Computed values

TiBr4/α-cristobalite SiO2(101), surface groups: 2.4 OSiMe3 nm⁻² + 2.4 OH nm⁻², coverage 0.61 × 10¹⁴ cm⁻², molecular state; r2SCAN+rVV10 (remark: distant slab atoms move, so it may depend on the cell's size; one of several forms of this termination); closest bonding distance of adsorbate Ti to surface O 2.27 Å; shortest hydrogen bond donated by surface O-H groups, H···Br distance 2.52 Å; largest change in Br-Ti bond length on adsorption 0.079 Å
Ti(OiPr)4 adsorbed on TiN(111), with a full layer of O in the places of the next N, and H on one O in three, coverage 0.62 × 10¹⁴ cm⁻², molecular state; r2SCAN+rVV10 (remark: an idealized termination); closest bonding distance of adsorbate Ti to surface O 2.19 Å; shortest O-H···O hydrogen bond length, from surface H to acceptor O 1.43 Å; largest change in Ti-O bond length on adsorption 0.097 Å; largest change in C-O bond length on adsorption 0.027 Å
TiCl4 adsorbed on AlN(0001), with OH on three in four of the top Al atoms and H2O on the rest, coverage 1.00 per nm², intact; r2SCAN+rVV10 (remark: the slab has an unscreened polarization field; the surface is metastable, as it has a lower form; a bond of the surface opens); closest bonding distance of adsorbate Ti to surface O 2.24 Å; shortest hydrogen bond donated by surface O-H groups, H···Cl distance 2.20 Å; largest change in Ti-Cl bond length on adsorption 0.072 Å
TiBr4 adsorbed on the Ru(0001)(2×2)-O surface with O in hcp hollows at 1/4 ML, coverage 0.99 × 10¹⁴ cm⁻², molecular state; vdW-DF2 (remark: partly dissociated, with a bond stretched by over 18%; at best metastable, as a reacted form is lower in r2SCAN+rVV10; a bond of the surface opens); closest bonding distance of adsorbate Ti to surface O 1.80 Å